CuHgSeCl (space group Pmc21) by r²SCAN+D4 -> holes' least distance to the next band, among the states near their edge 0.01 eV, hole mass in the lightest direction 0.47 mₑ, hole mass in the heaviest direction 23.96 mₑ, holes' distance to the next band at their edge 0.19 eV, ratio of the heaviest to the lightest hole mass within the layers 6.3, hole mass in the lightest direction within the layers 0.47 mₑ
tetragonal AgHg2AsCl2 (space group I-42d, #122) by r²SCAN+D4 -> holes' least distance to the next band, among the states near their edge 0.52 eV, hole mass in the lightest direction 1.50 mₑ, hole mass in the heaviest direction 1.53 mₑ, holes' distance to the next band at their edge 0.61 eV